First-principles data

1. Ba4Pb3Ti4Nb4O24 (space group R-3m): Meep, on r²SCAN extinction ratio of the wire grid at 248 nm 52.8 dB, WGP transmission T (λ = 248 nm) 41 %
2. LiTaN2 (space group I-42d): Meep, on r²SCAN with the gap of HSE06 extinction ratio of the wire grid at 248 nm 24.4 dB, WGP transmission T (λ = 248 nm) 42 %
3. Li5Ag2CuMg4Ge4Te16 (space group P1): Meep, on r²SCAN with the gap of HSE06 extinction ratio of the wire grid at 248 nm 48.7 dB, WGP transmission T (λ = 248 nm) 42 %
4. RbBaInMoO6 (space group F-43m), gap: HSE06, wavelength: 248, period: 100, width: 30, height: 150: Meep, on r²SCAN with the gap of HSE06 extinction ratio of the wire grid at 248 nm 37.0 dB, WGP transmission T (λ = 248 nm) 42 %
5. Ba2OsH6 (space group Fm-3m): Meep, on r²SCAN with the gap of HSE06 extinction ratio of the wire grid at 248 nm 8.2 dB, WGP transmission T (λ = 248 nm) 75 %
6. MgTi2N3 (space group P-3m1): Meep, on r²SCAN extinction ratio of the wire grid at 248 nm 51.6 dB, WGP transmission T (λ = 248 nm) 41 %
7. Mn5Ti3Ge2O20 (space group P2/m): Meep, on r²SCAN+U with the gap of HSE06 extinction ratio of the wire grid at 248 nm 49.7 dB, WGP transmission T (λ = 248 nm) 39 %
8. Mg3CdTe4 (space group Pmn21), gap: HSE06, wavelength: 248, period: 100, width: 30, height: 150: an index that was given by hand (remark: with an index that was given by hand) extinction ratio of the wire grid at 248 nm 64.5 dB, WGP transmission T (λ = 248 nm) 41 %, refractive index n of the film at 248 nm 2.77, Im(ñ) of the film at 248 nm 1.58
9. V4O9 (space group C2/c): Meep, on r²SCAN+U with the gap of HSE06 extinction ratio of the wire grid at 248 nm 47.3 dB, WGP transmission T (λ = 248 nm) 39 %
10. delafossite CuRhO2: Meep, on r²SCAN+U with the gap of HSE06 extinction ratio of the wire grid at 248 nm 33.5 dB, WGP transmission T (λ = 248 nm) 44 %
11. TlSbO2 (space group I-4): Meep, on r²SCAN with the gap of HSE06 extinction ratio of the wire grid at 248 nm 40.8 dB, WGP transmission T (λ = 248 nm) 43 %
12. Ba2Ta5Nb9WO32 (space group P1), gap: HSE06, wavelength: 248, period: 100, width: 30, height: 150: Meep, on r²SCAN with the gap of HSE06 extinction ratio of the wire grid at 248 nm 15.4 dB, WGP transmission T (λ = 248 nm) 55 %
13. V3SbO10 (space group Pc): Meep, on r²SCAN+rVV10 with the gap of HSE06 extinction ratio of the wire grid at 248 nm 28.0 dB, WGP transmission T (λ = 248 nm) 47 %
14. Zr3Al3C5 (space group P63/mmc): Meep, on r²SCAN extinction ratio of the wire grid at 248 nm 52.0 dB, WGP transmission T (λ = 248 nm) 41 %
15. TiNbO2 (space group R-3m): Meep, on r²SCAN extinction ratio of the wire grid at 248 nm 26.1 dB, WGP transmission T (λ = 248 nm) 46 %
16. Ag2CdSiTe4 (space group I-4): Meep, on r²SCAN with the gap of HSE06 extinction ratio of the wire grid at 248 nm 40.7 dB, WGP transmission T (λ = 248 nm) 43 %
17. KBaInWO6 (space group F-43m): Meep, on r²SCAN with the gap of HSE06 extinction ratio of the wire grid at 248 nm 4.6 dB, WGP transmission T (λ = 248 nm) 85 %
18. Li4Ag2Te3 (space group P-3m1): Meep, on r²SCAN+D4 with the gap of HSE06 extinction ratio of the wire grid at 248 nm 43.4 dB, WGP transmission T (λ = 248 nm) 34 %
19. Ba2LaGaTeSe4 (space group Ima2), gap: HSE06, wavelength: 248, period: 100, width: 30, height: 150: Meep, on r²SCAN with the gap of HSE06 extinction ratio of the wire grid at 248 nm 47.9 dB, WGP transmission T (λ = 248 nm) 39 %
20. CoAuO2 (space group R-3m), gap: HSE06, wavelength: 248, period: 100, width: 30, height: 150: Meep, on PBEsol extinction ratio of the wire grid at 248 nm 20.5 dB, WGP transmission T (λ = 248 nm) 43 %
21. Ruddlesden–Popper Sr4Ru3O10 (space group Cmce): Meep, on r²SCAN extinction ratio of the wire grid at 248 nm 11.8 dB, WGP transmission T (λ = 248 nm) 61 %
22. stannous bromide (SnBr2) (space group P-3m1): Meep, on r²SCAN with the gap of HSE06 extinction ratio of the wire grid at 248 nm 43.5 dB, WGP transmission T (λ = 248 nm) 35 %
23. BiAuO2 (space group P212121): Meep, on r²SCAN with the gap of HSE06 extinction ratio of the wire grid at 248 nm 55.1 dB, WGP transmission T (λ = 248 nm) 40 %
24. AgBi8Cu7O8Se2S6 (space group Pm): Meep, on r²SCAN+rVV10 with the gap of HSE06 extinction ratio of the wire grid at 248 nm 58.0 dB, WGP transmission T (λ = 248 nm) 40 %